First-principles data

At the AM05 level, CoCu3 (Cmmm) (remark: doubtful: it includes the strain energy of another functional's geometry) shows a ΔHf of 0.1 eV/atom.

According to DFT (r2SCAN), TiWCN (R3m) has a ΔHf of -0.8 eV/atom.